DFT results

When an N atom (in a molecule with no bond to the surface; bonded to 2 C and Hf; one of 3 alike) of intact adsorbed HfCp(NMe2)3 on amorphous SiO<sub>2</sub> surface at a coverage of 4.1 Si-CH<sub>3</sub> groups per nm² (surface concentration Γ = 0.69 nm⁻²) is calculated with PBEsol ΔSCF on r²SCAN+rVV10 geometries (remark: not checked against measurements; one small patch, and a learned potential made the glass), the core-level N 1s binding-energy shift (relative to N bonded to 2 C and Hf in gaseous HfCp(NMe2)3, a mean over 3 such atoms) is -0.82 eV.
We ran DD-PBE0 on HSE06 geometries on a complex of a carbon-for-oxygen substitution and a magnesium-for-hafnium substitution in monoclinic HfO<sub>2</sub> (charge -1, spin 1/2, on the O site with 3 Hf at a mean 2.08 Å, about C1 symmetry, nucleus: C with 1 O at 1.39 Å, 2 Hf at 2.21 to 2.47 Å and 1 Mg at 2.34 Å, part of the defect and with the most spin) (remark: this charge is never the stable one) and found that its isotropic ¹³C hyperfine coupling a is 60.9 MHz, its axial ¹³C hyperfine coupling b (A∥ = a + 2b) is 59.1 MHz and its net spin on the atom (in its Voronoi cell) is 0.643 electrons.
When a B atom (in B2H5; bonded to 4 H and B) of reacted B2H6 (split into B2H5 (on O) and H (on Ga)) on clean β-Ga<sub>2</sub>O<sub>3</sub>(010) slab (surface concentration Γ = 0.73 nm⁻²) is calculated with HSE06 ΔSCF on r²SCAN+rVV10 geometries (remark: not checked against measurements; the surface is metastable, as it has a lower form; other products may be lower), the core-level B 1s binding-energy shift (relative to B bonded to 4 H and B in gaseous B2H6) is -1.32 eV.
We ran r²SCAN with HSE06 band edges on a bismuth-for-aluminum substitution in cubic AlP (remark: such peaks were too low in GaN) and found that its emission peak if radiative (hole capture at charge 0) is 1.14 eV.